First-principles data

Formula & Symmetry & Case & Theory & Remark & Result \\
\hline
Cu$_5$Ag & P2/m, no. 10 & - & PBEsol & without LO-TO splitting & highest optical phonon frequency at Γ 261 cm^-1 \\
IrNi$_2$Mn$_3$Si$_6$ & C2/m, no. 12 & - & r²SCAN & - & θ$_D$ from elastic constants 456.9 K \\
TlAgNa$_2$F$_6$ & R3, no. 146 & P = 2.5 GPa & HSE06 & - & a 5.806 Å; lattice parameter c 15.05 Å; calculated density 5.356 g/cm3; mean nearest-neighbour (NN) spacing 2.195 Å; shortest Tl nearest-neighbour distance 2.140 Å; longest Tl–neighbour distance in the first coordination sphere 2.191 Å \\
RbSeO4F & P-1 & on the lattice of RbSO4F & PBEsol & doubtful & hole conductivity effective mass (directional harmonic mean) 5.613 m_e \\
Na$_2$CsAs & Fm$\bar{3}$m, no. 225 & - & QSGW & - & calculated lowest direct band-gap energy E$_{dir}$ 2.119 eV \\
Zr3Pt4Sb4 & I-42m & - & PET-OMat-S (machine-learned potential) & - & VRH shear modulus G 53.58 GPa; polycrystalline Young's modulus (Hill) 139.3 GPa; elastic stiffness c11 172.4 GPa; elastic stiffness c12 82.32 GPa; elastic stiffness c13 92.22 GPa; elastic stiffness c33 168.0 GPa \\
GaPd$_2$ & I4/mcm, no. 140 & - & HSE06 & - & calculated bandgap 0.00 eV \\
zirconium silicon sulfide & P4/nmm, no. 129 & -2% isotropic strain within the (110) plane & PBEsol & - & lowest optical phonon frequency at Γ (imaginary shown as negative) 134.0 cm^-1 \\